* HfCa6S8 (Fm-3m): DFT (PBEsol) K_0 55 GPa
* H5NCl2 (Imm2), [010]–[001] shear strain: +5.4%: HSE06+BSE binding energy E_b of the lowest-energy direct exciton 1.193 eV, spectral position of the lowest-energy bright exciton 5.680 eV, refractive index at λ = 589 nm from the Bethe–Salpeter equation 1.685